DFT results

SrCa2YPd (P2/m), Au substituting for Pd, 1 in 6
functional: vdW-DF3-opt1
near-Fermi-level density of states (DOS, window half-width ≈ 0.4 eV): 0.946 states/eV per atom

ThBrCl (P21/m)
functional: rVV10
remark: without LO-TO splitting
highest-frequency Γ mode without LO–TO splitting: 246 cm⁻¹

PdAu2Zn2 (R-3m), (10-11) surface, 10.8 Å film
functional: MS0
calculated band gap: 0.00 eV

In₂Sr₄N (I4₁/amd, #141), P on the N site, substitution level 1/4
functional: DFT-LDA
near-Fermi-level density of states (DOS, window half-width ≈ 0.4 eV): 0.518 states/eV per atom

SnSc₄GeSe₂ (P2/m, #10)
functional: HSE
calculated band gap: 0.00 eV

Zn₂Ca₃As₄(0 1 0) surface (C2/m, #12), 8.2 Å thin film
functional: GGA-PBEsol
calculated band gap: 0.00 eV

Al₄Zn₃Ba (P4/mmm, #123), Ga on the Al site, substitution level 1/16
functional: r²SCAN
unit cell dimension a: 4.372 Å
c-axis lattice parameter: 8.453 Å
mean distance between the dopant and its 9 nearest neighbours: 2.871 Å
relative change in mean atomic volume: -0.046 %

Mo₅CrTa₄C₄N₆ (Cm, #8), middle dopant pair
functional: GGA-PBEsol
remark: doubtful: the cells may differ in a second way, such as a distortion that only some of them made, so their differences needn't come from the stated change
defect–defect interaction energy (negative if attractive): -0.228 eV